When ZrSnS3Te [P1] (3 + 3 superlattice) is calculated with DFT-PBEsol, the mean atomic volume is 31 Å^3/atom.